HISS gives a Si dangling bond (backed by two O and one Si) with added S near the interface of SiO2 on Si0.75Ge0.25(110) strained to Si (within non-crystalline SiO₂, 1.4 Å from interface no. 1) (remark: one site in one model; a metastable level in HSE06; a lower structure may be missing; the passivant also bonds to other atoms; the same calculation in HSE06 missed its lab check) a Fermi level position above the Si₀.₇₅Ge₀.₂₅ VBM where the stable charge state changes between +1 and 0 of 0.30 eV.